Simulation summary

GaN(0001) surface precovered with 3/4 ML OH and 1/4 ML H2O atop Ga, with 1.0 HF per nm² then adsorbed, 1.05 nm² cell; r2SCAN+rVV10 (remark: a rebuilt layer, which a real surface needn't reach; from a provisional projection; the polar slab has an unscreened field; the starting surface has a lower form); mean ICOHP of the intact back bonds to Ga before the modification (surface N bonded to 1 H of the added atoms) -5.79 eV; mean ICOHP of the intact back bonds to Ga after the modification (surface N bonded to 1 H of the added atoms) -5.60 eV